Relaxed structures from a DFT study of an O vacancy near the interface of SiO2 on the polar faces of Al0.25Ga0.75N

They can include metastable forms and reference structures, such as a clean host or a free molecule. Learned potentials proposed many of the starting structures, and made any amorphous part.

A periodic cell (Al40Ga118H12N150O145Si66, charge +1, net moment 1 μB), relaxed in HSE06:
531
Lattice="11.0371 11.4701 0 -11.9201 11.4701 0 0.8757 -0.6175 24.9292" pbc="T T T"
N 2.272 8.755 0.352
N -3.033 7.177 0.529
N -3.432 18.63 0.494
N 1.845 20.295 0.463
N 0.147 6.451 0.613
N -6.873 11.044 0.611
N 4.612 11.023 0.568
N -2.094 4.151 0.661
N 3.304 5.688 0.708
N -6.087 7.912 0.712
N 5.413 7.892 0.677
N -2.524 15.603 0.683
N -5.679 16.338 0.748
N 5.773 16.331 0.747
N 2.837 17.156 0.72
N -0.289 17.89 0.707
N -0.755 9.527 0.817
N -3.723 10.296 0.85
N 7.771 10.295 0.85
N 1.41 11.793 0.802
N 0.579 14.819 0.827
N -1.117 1.122 0.942
N 1.024 3.382 0.851
N -10.051 11.868 0.881
N -1.563 12.575 0.912
N -4.705 13.354 0.88
N 6.766 13.35 0.868
N 3.658 14.119 0.932
N -1.172 21.011 0.856
N -7.79 14.142 0.967
Ga -1.23 7.693 1.225
Ga -7.408 9.284 1.239
Ga 4.102 9.263 1.198
Al 1.026 9.997 1.24
Ga -1.63 19.159 1.24
Ga -0.346 4.677 1.327
Ga -3.483 5.381 1.257
Ga 1.923 6.983 1.251
Ga -4.306 8.506 1.345
Ga 7.218 8.485 1.308
Ga 6.338 11.529 1.346
Ga -8.189 12.299 1.333
Ga 3.272 12.271 1.274
Ga -0.77 16.138 1.333
Ga -3.89 16.856 1.256
Ga 1.467 18.481 1.27
Al 0.598 21.518 1.296
Ga 2.785 3.942 1.43
Al 5.027 6.142 1.384
Al -2.016 10.833 1.429
Al 9.477 10.836 1.433
Ga -5.146 11.541 1.367
Al 0.145 13.074 1.421
Ga -2.914 13.842 1.405
Ga 8.552 13.846 1.401
Ga 2.327 15.411 1.415
Al 4.554 17.616 1.384
Al 0.581 1.637 1.47
Ga -6.015 14.62 1.513
Ga 5.434 14.604 1.495
N -3.462 5.432 3.235
N 1.957 6.987 3.221
N -1.218 7.695 3.189
N -7.387 9.216 3.234
N 4.09 9.2 3.191
N 1.089 9.944 3.159
N -3.895 16.902 3.241
N -1.657 19.172 3.214
N 0.649 21.441 3.21
N 0.616 1.636 3.328
N -0.321 4.686 3.259
N 4.997 6.199 3.276
N -4.34 8.473 3.276
N 7.146 8.464 3.251
N -2.051 10.775 3.299
N 9.431 10.781 3.305
N -5.161 11.547 3.313
N 6.316 11.541 3.292
N -8.206 12.313 3.3
N 3.263 12.298 3.252
N 0.178 13.085 3.288
N -2.957 13.859 3.345
N 8.518 13.868 3.34
N 2.351 15.447 3.347
N -0.761 16.14 3.277
N 4.549 17.671 3.28
N 1.518 18.467 3.254
N 2.799 3.985 3.356
N -6.021 14.664 3.421
N 5.446 14.656 3.402
Ga -0.713 9.481 3.842
Ga 1.021 3.429 3.942
Ga -2.102 4.199 3.917
Al 3.256 5.73 3.907
Ga 0.15 6.468 3.871
Ga -2.986 7.204 3.889
Al -6.077 7.971 3.877
Al 5.414 7.968 3.86
Al 2.371 8.735 3.86
Ga -3.836 10.265 3.923
Ga 7.647 10.258 3.905
Ga -6.919 11.008 3.933
Ga 4.556 11.004 3.896
Ga -9.982 11.786 3.886
Ga 1.494 11.768 3.851
Ga -1.606 12.578 3.913
Ga 9.867 12.581 3.918
Ga 3.659 14.101 3.93
Ga 0.575 14.882 3.929
Ga -2.538 15.664 3.925
Al -5.606 16.43 3.931
Al 5.858 16.426 3.918
Al 2.803 17.199 3.906
Ga -0.288 17.932 3.873
Ga -3.417 18.673 3.895
Al 1.927 20.212 3.887
Ga -1.153 20.955 3.859
Ga -4.72 13.333 3.977
Ga 6.753 13.33 3.957
Ga -7.806 14.113 3.957
N 3.223 5.746 5.805
N 0.176 6.444 5.833
N -2.971 7.237 5.835
N -6.079 8.014 5.782
N 5.403 8.013 5.767
N 2.392 8.723 5.783
N -0.721 9.5 5.787
N -9.994 11.802 5.83
N 1.48 11.794 5.798
N -1.619 12.576 5.846
N 9.863 12.577 5.849
N -5.608 16.434 5.823
N 5.871 16.432 5.81
N 2.778 17.211 5.807
N -0.268 17.908 5.845
N -3.412 18.702 5.844
N 1.949 20.195 5.81
N -1.161 20.97 5.803
N 0.987 3.444 5.869
N -2.045 4.211 5.857
N -3.873 10.303 5.873
N 7.611 10.298 5.856
N -6.895 11.001 5.896
N 4.583 10.996 5.861
N -4.745 13.306 5.91
N 6.738 13.303 5.888
N -7.817 14.114 5.893
N 3.657 14.105 5.868
N 0.539 14.901 5.86
N -2.495 15.676 5.871
Al -0.307 4.691 6.448
Al 1.919 6.97 6.413
Ga -1.193 7.733 6.443
Al 4.132 9.242 6.43
Ga 1.04 10.014 6.426
Ga -2.064 10.776 6.431
Ga 9.417 10.775 6.431
Ga 0.156 13.084 6.448
Ga 8.528 13.863 6.444
Ga 2.325 15.415 6.446
Al -0.751 16.155 6.447
Al 1.474 18.437 6.419
Ga 0.599 21.486 6.442
Ga 0.598 1.621 6.456
Ga 2.773 3.952 6.465
Ga -3.412 5.455 6.509
Ga 5.001 6.238 6.508
Ga -4.319 8.499 6.493
Ga 7.165 8.498 6.487
Al -7.351 9.243 6.45
Al 6.314 11.549 6.46
Al -5.168 11.556 6.49
Ga -8.233 12.31 6.487
Ga 3.243 12.3 6.456
Ga -2.955 13.862 6.462
Ga 5.44 14.646 6.478
Ga -6.037 14.654 6.509
Ga -3.856 16.924 6.528
Ga 4.556 17.704 6.501
Ga -1.631 19.199 6.452
N -0.304 4.668 8.328
N 1.922 6.953 8.312
N 4.168 9.223 8.342
N -0.753 16.131 8.331
N 1.478 18.421 8.322
N 0.63 1.585 8.395
N 2.809 3.918 8.402
N -1.221 7.762 8.384
N 7.128 8.48 8.447
N -7.315 9.222 8.362
N 1.046 10.079 8.39
N -2.062 10.771 8.362
N 9.426 10.77 8.363
N -5.174 11.586 8.385
N 6.314 11.579 8.351
N -8.262 12.357 8.448
N 3.217 12.351 8.414
N 0.183 13.049 8.388
N -2.968 13.857 8.381
N 8.528 13.86 8.359
N 5.412 14.696 8.431
N 2.359 15.382 8.382
N -1.66 19.228 8.396
N 0.605 21.545 8.404
N -3.452 5.442 8.458
N 5.051 6.241 8.502
N -4.358 8.481 8.454
N -6.074 14.703 8.465
N -3.907 16.908 8.481
N 4.609 17.71 8.492
Ga 0.107 6.465 8.926
Ga 2.373 8.751 8.889
Al 3.668 14.147 8.933
Ga -0.337 17.925 8.934
Ga 1.927 20.218 8.909
Ga 1.027 3.395 9.029
Ga -2.071 4.167 9.014
Ga 3.27 5.685 9.048
Ga -0.738 9.532 9.034
Ga -3.837 10.284 8.995
Ga 7.649 10.283 8.984
Ga -6.924 11.028 9.01
Ga 4.566 11.034 8.983
Al -10 11.828 8.992
Al 1.486 11.835 8.98
Ga -1.634 12.573 8.962
Ga 9.852 12.573 8.958
Ga 6.762 13.381 9.007
Al -7.811 14.151 8.979
Ga 0.578 14.86 9.024
Ga -2.521 15.637 9.027
Ga 2.827 17.146 9.03
Ga -1.173 20.997 9.049
Ga -2.982 7.237 9.1
Al 5.422 8.005 9.14
Ga -4.736 13.392 9.054
Al 5.875 16.419 9.134
Ga -3.422 18.703 9.108
Al -6.066 8.002 9.15
Al -5.618 16.421 9.181
N 0.142 6.5 10.842
N 2.348 8.694 10.83
N -7.844 14.174 10.837
N 3.643 14.18 10.781
N -2.045 4.118 10.925
N -3.805 10.306 10.909
N 7.689 10.306 10.894
N -9.985 11.832 10.93
N 1.509 11.849 10.924
N -1.644 12.597 10.863
N 9.853 12.594 10.86
N 6.825 13.398 10.945
N -2.504 15.588 10.939
N -0.297 17.953 10.855
N 1.902 20.152 10.853
N 0.997 3.321 10.969
N 3.196 5.731 11.036
N -2.961 7.253 11.04
N -0.699 9.582 11.026
N -6.964 11.015 11.002
N 4.544 11.029 10.967
N -4.699 13.408 11.006
N 0.544 14.783 10.966
N 2.759 17.186 11.016
N -3.398 18.713 11.048
N -1.131 21.041 11.043
N -6.143 8.081 11.134
N 5.357 8.091 11.113
N 5.882 16.409 11.09
Al 1.86 6.957 11.18
N -5.634 16.414 11.161
Al 1.423 18.411 11.176
Ga 3.312 12.424 11.347
Ga 1.119 10.044 11.412
Ga -8.204 12.411 11.354
Al 0.54 1.557 11.514
Ga -0.281 4.682 11.514
Ga -2.07 10.85 11.54
Ga 9.423 10.847 11.535
Ga -5.147 11.594 11.51
Ga 6.355 11.605 11.499
Al 0.088 13.02 11.52
Al 8.586 13.849 11.546
Ga -0.734 16.142 11.528
Ga 0.684 21.501 11.477
Al 3.968 9.334 11.625
Al -2.916 13.853 11.559
Ga 5.394 14.563 11.586
Ga 2.735 3.896 11.702
Ga -3.309 5.417 11.681
Ga -1.166 7.743 11.719
Ga -4.273 8.558 11.684
Ga 7.223 8.565 11.677
Al -7.546 9.326 11.674
Ga -6.131 14.56 11.717
Ga 2.301 15.352 11.657
Ga -3.769 16.886 11.703
Ga -1.603 19.203 11.731
Ga 4.957 6.262 11.842
Ga 4.537 17.688 11.794
O 0.308 1.013 13.146
O -8.677 9.704 13.125
O 2.927 9.685 13.073
O -0.18 12.439 13.138
O 4.779 13.616 13.083
O -2.097 2.192 13.234
H 2.766 3.827 13.233
O -0.025 5.18 13.234
H -0.934 7.885 13.231
O -2.561 13.66 13.243
H 2.345 15.244 13.182
H -1.362 19.331 13.244
O -4.994 11.46 13.28
O 6.584 11.464 13.261
O -6.866 13.747 13.266
O -0.521 16.619 13.259
O -2.697 5.325 13.383
O -3.957 8.983 13.441
O 7.598 8.983 13.427
O -3.195 16.769 13.413
O 4.583 17.541 13.617
O 4.889 6.355 13.679
O -2.382 11.096 13.674
O 9.174 11.101 13.674
Si -1.58 12.598 13.935
Si 9.942 12.623 13.936
Si -3.97 10.481 14.015
Si 7.593 10.479 14.003
Si -1.307 5.285 14.192
Si -1.802 16.735 14.218
Si -8.368 9.322 14.715
Si 3.179 9.498 14.684
Si 4.891 13.892 14.675
O 2.978 19.223 14.725
O 6.024 15.066 14.837
O 4.581 10.233 14.896
Si -6.694 13.937 14.874
O -7.042 10.168 14.992
O -5.464 15.014 14.965
Si 3.802 17.858 14.99
Si 4.166 6.56 15.109
O 3.31 7.942 15.055
O -1.204 4.053 15.227
O -1.256 6.592 15.186
O 3.395 14.253 15.191
O -1.759 18.055 15.198
O 3.04 5.407 15.338
O -1.696 15.514 15.272
O 2.64 16.75 15.277
O -0.726 1.529 15.464
O 7.098 10.604 15.544
O -1.219 12.972 15.462
O 1.981 10.147 15.568
O -4.477 10.594 15.551
O 5.375 12.654 15.584
O -8.044 14.456 15.645
O -6.285 12.587 15.673
O 0.796 14.745 15.726
O 1.271 3.336 15.838
O -9.532 9.566 15.815
Si 5.563 11.082 15.844
Si -6.019 11.016 15.906
Si 2.332 15.267 15.857
Si -0.304 3.012 16.039
O -3.584 5.671 15.961
Si -0.775 14.449 16.028
O -4.058 17.109 16.021
Si 2.716 4.026 16.119
Si 6.802 15.636 16.134
Si -4.708 15.618 16.248
O -6.283 6.59 16.328
Si -2.376 6.742 16.322
O 5.168 6.646 16.429
Si -2.852 18.182 16.363
O -2.637 8.35 16.527
O -0.481 9.971 16.514
O 8.744 8.303 16.598
O -0.913 21.172 16.682
O 7.807 14.533 16.755
Si 1.105 9.797 16.911
O -3.708 14.515 16.872
Si 0.616 20.886 17.171
Si -1.824 9.515 17.321
O 5.093 10.725 17.34
O 5.649 15.808 17.264
Si 9.576 9.441 17.41
O -6.36 10.55 17.409
O 2.627 15.318 17.426
O -5.882 15.836 17.352
O -0.766 3.091 17.599
O -1.203 14.504 17.605
O 2.636 4.461 17.692
Si -5.761 5.846 17.703
O -2.756 10.789 17.685
O 8.71 10.786 17.698
Si 5.72 5.891 17.78
O -1.881 6.265 17.791
O -2.301 17.699 17.81
O 0.712 19.432 17.933
Si -2.315 3.013 18.098
O -9.927 10.556 18.233
O 1.53 10.792 18.157
Si -2.736 14.452 18.171
O -4.437 6.377 18.542
O 7.077 6.384 18.57
O 4.038 17.23 18.725
O -1.27 8.999 18.768
Si 2.814 16.165 18.764
Si -2.933 5.839 18.943
O 4.544 5.84 18.889
Si 5.087 11.102 18.9
O 8.532 13.12 18.918
O -1.911 20.446 18.905
Si -6.334 10.897 18.98
Si 8.164 11.563 19.029
O -2.937 13.079 18.991
O 1.487 17.052 19.014
Si -3.348 17.303 18.984
O -2.796 4.228 19.074
Si 3.373 4.744 19.096
Si -3.282 11.507 19.053
O -3.182 15.69 19.142
O -7.236 12.215 19.2
O 4.177 12.425 19.154
O -4.832 11.302 19.329
O 6.596 11.441 19.279
Si 1.014 18.569 19.298
O 3.921 3.309 19.534
O 4.588 9.746 19.689
Si -10.073 11.15 19.741
Si 1.394 11.267 19.71
O -6.842 9.604 19.833
O 3.17 15.009 19.827
O 2.265 1.243 19.868
O 1.749 12.829 19.904
Si -8.125 13.266 20.029
Si 3.26 13.423 20.072
O 2.21 19.333 20.055
O 2.559 7.996 20.186
Si -1.266 9.828 20.166
Si 10.116 9.899 20.237
O -0.066 10.891 20.25
O 11.374 10.904 20.233
O 2.474 5.384 20.322
O -2.429 6.51 20.328
O -2.578 10.742 20.3
O 8.839 10.869 20.33
O -2.914 18.033 20.349
O -0.258 18.375 20.305
O 0.269 6.587 20.719
Si -8.094 9.118 20.745
Si 3.427 9.291 20.7
O 2.399 10.519 20.747
O -9.12 10.368 20.785
Si 1.853 6.748 20.895
Si -1.627 18.645 21.107
Si -1.202 7.062 21.201
O -1.173 8.671 21.283
O -1.728 20.24 21.375
O -7.563 13.375 21.535
O 3.916 13.384 21.542
O -6.126 11.215 22.12
O 5.406 11.214 22.052
O 3.826 8.814 22.217
O -7.806 8.673 22.287
Si -6.676 12.623 22.625
Si 4.798 12.586 22.596
O -1.749 17.957 22.609
O -1.375 6.452 22.713
O 1.948 7.066 22.659
O -0.019 4.185 23.21
O 5.419 4.268 23.194
O -5.333 8.623 23.202
O 6.18 8.616 23.181
O 4.911 15.663 23.218
O -0.427 15.724 23.292
O 2.31 16.146 23.347
O 1.137 18.767 23.254
O -1.306 1.864 23.396
O -2.731 4.044 23.36
O 2.799 4.615 23.361
O -4.1 6.245 23.437
Si 2.888 8.313 23.446
O 1.092 12.208 23.438
O -5.507 13.421 23.417
O -1.714 13.375 23.374
O 5.946 13.37 23.432
O -3.122 15.572 23.382
O -4.503 17.713 23.391
O 1.549 0.872 23.528
O 4.641 6.636 23.522
O -2.768 8.338 23.531
Ga 6.044 10.362 23.506
O 8.738 8.316 23.561
O 1.98 9.687 23.593
O -1.169 10.319 23.635
Ga -5.481 10.358 23.558
O -3.741 10.912 23.601
O 7.781 10.893 23.581
O 4.216 18.067 23.56
Si 2.264 19.842 23.569
Ga 1.205 5.389 23.676
Si -2.573 6.766 23.745
O -9.481 9.851 23.684
O 10.351 10.322 23.674
O 3.674 11.969 23.682
Ga -4.875 15.178 23.732
Ga 6.551 15.151 23.732
Ga 0.754 17.029 23.678
Si -2.942 18.204 23.68
Si -1.309 3.412 23.777
Si 6.168 7.21 23.834
O -7.796 12.111 23.756
Si -1.701 14.916 23.796
Si 3.757 16.526 23.848
Ga -0.193 0.568 23.892
Si 4.24 5.062 23.852
Si -5.357 7.221 23.868
Ga -0.656 12.034 23.859
Si 8.871 9.833 24.015
Si -2.647 9.85 24.014
Si 2.252 11.272 23.968
Si -9.206 11.398 24.052
H 0.035 9.045 24.734
H 1.49 14.212 24.733
H 1.937 2.703 24.759
H -3.874 12.701 24.787
H 7.607 12.701 24.774
H -0.346 20.493 24.766
H -6.804 13.553 24.885
H 4.655 13.553 24.851
